First-principles data

| Formula | Symmetry | Case | Theory | Remark | Phonon thermal conductivity along the b axis at T = 300 K from r²SCAN Boltzmann transport calculations with the mass of one atomic species modified [W/m-K] | c-axis lattice thermal conductivity at 300 K from the Boltzmann transport equation in r2SCAN with the atomic mass of one element altered [W/m-K] |
|---|---|---|---|---|---|---|
| Sr2Sc2Sn2O | I4/mmm | temperature: 300, mass of: Sc, mass: 300.0 | Boltzmann equation in r²SCAN, with Sc's mass set to 300 | without scattering by electrons; metallic, and in good metals electrons carry most of the heat; the lattice part leaves out scattering by electrons, so may be too high | 4.13 | 1.16 |